First-principles data

| crystal | symmetry | case | functional | remark | electronic DOS in a window of about ±0.4 eV centered on the Fermi energy [states/eV per atom] |
|---|---|---|---|---|---|
| BaNb3O8 | C2/m, No. 12 | - | DFT-LDA | - | 0.437 |
| In4Sn4Bi3Sb | P-43m | at 1.5 GPa | r2SCAN meta-GGA | doubtful | 0.316 |
| C3LuNY7 | R3m, No. 160 | at 4.5 GPa | DFT (PBEsol) | - | 0.785 |
| Ir6GaAl5 | Cmmm | - | AM05 | - | 0.369 |